Calculated properties

[DFT (LDA)] Ga2Al3As4Sb (R3m, rhombohedral) (remark: doubtful: it includes the strain energy of another functional's geometry): E_f = -0.29 eV/atom
[PET-MAD-S 1.6+D3(BJ) (machine-learned potential)] InAl3Ga2N6 (P1, triclinic): E_f = -1.08 eV/atom
[PET-OMat-S (machine-learned potential)] Y4SeSTe4 (Imm2): E_f = -1.45 eV/atom
[DFT-PBEsol] Si2GeN4 (P21/m, monoclinic) (remark: doubtful): E_f = -0.90 eV/atom
[DFT-PBEsol] Fe6Ni2AsP3 (Pm, monoclinic): E_f = -0.49 eV/atom
[DFT (LDA)] ZrFe6Si6 (P6/mmm, hexagonal) (remark: not the ground state; doubtful: it includes the strain energy of another functional's geometry): E_f = -0.64 eV/atom
[DFT-PBEsol] InI (Cmcm): E_f = -0.59 eV/atom; vs experimental value: formation enthalpy = -116.3 kJ/mol (298 K)
[SevenNet-l3i5 (machine-learned potential)] Ba2IrO4 (I4/mmm, tetragonal): E_f = -1.86 eV/atom
[DFT (LDA)] FeB-type TiSi (Pnma) (remark: doubtful: it includes the strain energy of another functional's geometry): E_f = -0.87 eV/atom; vs experimental value: formation enthalpy = -39.2 kcal/mol (298 K)
[PBE+D3(BJ)] WMoTe4 (Pmn21): E_f = -0.16 eV/atom
[DFT-PBE] Pt2GeSi (Pmc21, orthorhombic): E_f = -0.55 eV/atom
[PBEsol+D3(BJ)] Sn2GeSi7C2 (Cm, monoclinic) (remark: doubtful: it includes the strain energy of another functional's geometry): E_f = 0.31 eV/atom
[RPBE] hexagonal molybdenum monophosphide (remark: doubtful: it includes the strain energy of another functional's geometry): E_f = -0.62 eV/atom
[DFT-PBEsol] NaLi5Sb2 (P3m1, trigonal): E_f = -0.59 eV/atom
[DFT-PBE] CuInTe2 (C2/m): E_f = -0.12 eV/atom; vs experimental value: CuInTe2 (I-42d): formation enthalpy = -107.1 kJ/mol
[PET-OMat-S (machine-learned potential)] Li2AgSb (Cmcm, orthorhombic): E_f = -0.42 eV/atom
[r2SCAN+D3(BJ)] Hf4TiSe10 (C2/m, monoclinic): E_f = -1.51 eV/atom
[rSCAN] RuSeTe (Pmn21) (remark: doubtful: it includes the strain energy of another functional's geometry): E_f = -0.43 eV/atom
[DFT-r2SCAN] TiNb2MoSi8 (C222): E_f = -0.47 eV/atom
[DFT-PBEsol] WMo2N3 (P-6m2, hexagonal): E_f = -0.47 eV/atom
[PET-OMat-S (machine-learned potential)] Ti2MoAl (Fm-3m, cubic): E_f = -0.32 eV/atom
[SevenNet-0 (machine-learned potential)] CdSiBi2 (I-42d, tetragonal): E_f = 0.31 eV/atom
[DFT-PBEsol] zinc-blende TiC (F-43m): E_f = -0.13 eV/atom; vs experimental value: TiC (NaCl type, Fm-3m): formation enthalpy = -185 kJ/mol (298 K)
[DFT-PBE] BiSbBr6 (C2, monoclinic) (remark: doubtful: it includes the strain energy of another functional's geometry): E_f = -0.79 eV/atom
[DFT-PBE] CuTiSn (P63mc): E_f = -0.22 eV/atom
[DFT-PBE] CuPt-ordered GaAlAs2 (remark: doubtful: it includes the strain energy of another functional's geometry): E_f = -0.42 eV/atom
[PBE+D3(BJ)] NbW2S3Se3 (Cm, monoclinic): E_f = -0.85 eV/atom
[DFT-PBE] InZrCN (P4/mmm, tetragonal): E_f = -0.12 eV/atom
[revPBE+D3(BJ)] GaAl4P5 (Imm2, orthorhombic) (remark: doubtful: it includes the strain energy of another functional's geometry): E_f = -0.49 eV/atom
[PET-OMat-S+D3(BJ) (machine-learned potential)] Bi4S5Te (C2/m, monoclinic): E_f = -0.38 eV/atom
[DFT (LDA)] PtNiO4 (C2/m, monoclinic), two-dimensional structure, 1 layer (remark: doubtful: it includes the strain energy of another functional's geometry): E_f = -0.82 eV/atom
[DFT-PBEsol] CoNi2Cl5Br (Cm, monoclinic) (remark: doubtful: it includes the strain energy of another functional's geometry): E_f = -0.60 eV/atom